Rb4Sr2ZrNbO7N [Pc]
functional: r²SCAN+rVV10
cell volume per atom: 17 A^3/atom

CaMgAlPN4 [P3_1]
functional: DD-r²SCANH
excess of the smallest direct bandgap over the fundamental bandgap at the DD-r2SCANH level: 0.20 eV

cesium yttrium bismuth telluride (CsY12Bi9Te6) [P-31m]
functional: r²SCAN+rVV10
cell volume per atom: 37 A^3/atom

LiCaYMg3N4 [Pc]
functional: r2SCAN
computed VBM–CBM gap: 2.7 eV

MgGeO3 [Pnma]
functional: r²SCAN+rVV10
ΔHf: -2.4 eV atom⁻¹
measured: MgGeO3 (phase not stated): formation enthalpy = -1208.3 kJ/mol (298 K)

HgGaO2 [C2/m]
functional: r²SCANh
computed VBM–CBM gap: 0.5 eV

barium tin oxide (BaSnO3) [P6_3/mmc], (10-11)-oriented surface
functional: r2SCAN
remark: may be polar
γ_surf: 1.4 J m⁻²

yttrium rhodium telluride (Y7Rh2Te2) [Imm2]
functional: r2SCAN
calculated density: 6.04 g/cm3
energy relative to competing phases: -14 meV per atom
atomization energy per atom: 4.99 eV atom⁻¹
density of states at the Fermi energy: 0.66 per eV per atom